Simulation summary

r²SCAN predicts that tetragonal Sn<sub>2</sub>PbSi in P-4m2 has a V/N of 32 Å3/atom.

PBE+D3(BJ) gives monoclinic HfMoSe4 in P2/m (at the lattice parameters of HfVSe4) a calculated VBM–CBM gap of 0.0 eV.